Calculated properties

Formula, Space group, System, measured, Theory, Calculated band gap [eV]
AuInCl₄, No. 12, under 0.5 GPa pressure, -, PBE+D3(BJ), 0.9
ZrNb₃Si₂Ge₂, No. 25, +1.6% (001) biaxial strain, -, GGA-PBEsol, 0.0
ordered In₀.₂₅Ga₀.₇₅S, No. 156, -, -, PBE+D3(BJ), 1.2
cubic cesium lead bromide, -, -, -, PBE0@PBE, 2.9
ordered W₀.₇₅Mo₀.₂₅Se₂, No. 187, -0.5% (0001) biaxial strain, -, GFN1-xTB (tight binding), 1.1
ZrSiO4, I41/amd, +1.5% biaxial strain in the (001) plane, "unstrained ZrSiO4 (body-centred tetragonal, I41/amd): band gap 6.5 eV (approximate experimental value)", LDA, 4.4
SnGeSi4N8, Pm, -, -, HSE06@PBE, 4.1
Cu₂ZnSnO₄, No. 99, under 4.5 GPa pressure, -, LDA, 0.0
Pb2Si3C5, C2, -, -, HSE06@PBE, 2.5
barium selenite, No. 11, -, -, GGA-PBEsol, 3.8
FeCo2NiB2, Cm, +2% biaxial strain in the (010) plane, -, LAK, 0.0
zinc-blende silicon carbide, -, uniaxial strain ∥ [110]: +3.6%, "unstrained SiC (3C, F-43m): band gap 2.23 eV (300 K)", HSE06, 2.1